First-principles data

| Formula | System | Theory | Remark | E$_{vac}$ − E$_{CBM}$(bulk) averaged over both faces [eV] |
|---|---|---|---|---|
| unsupported 4-cation-layer ZrO$_2$ (111) slab cleaved from the cubic Fm-3m phase | pristine surface, fixed symmetry | one-shot HSE06 on r2SCAN+rVV10 orbitals and geometries | not checked against measurements; keeps its phase only while its symmetry is held; the k-mesh can miss a band edge | 2.78 |
| free-standing (011) slab of antipolar orthorhombic (Pbca) HfO$_2$ with 7 cation layers | indices based on a 10.0 × 5.2 × 5.0 Å unit cell, bare surfaces | r2SCAN+rVV10 | not checked against measurements; the k-mesh can miss a band edge | 2.22 |